{"compound": "beta-Si3N4", "space_group": "P63/m", "system": "Pb on Si's site, charge 0", "method": "DFT (r2SCAN)", "Bader charge of N (mean over 3 atoms 2.0 Å from the defect's centre) [e]": -1.98, "Bader charge of N (one atom 2.1 Å from the defect's centre) [e]": -2.04, "Bader charge of N (one atom 2.9 Å from the defect's centre) [e]": -2.31, "Bader charge of Si (mean over 2 atoms 3.0 Å from the defect's centre) [e]": 3.09, "Bader charge of Si (mean over 3 atoms 3.1 Å from the defect's centre) [e]": 3.09, "Bader charge of Si (mean over 3 atoms 3.2 Å from the defect's centre) [e]": 3.09}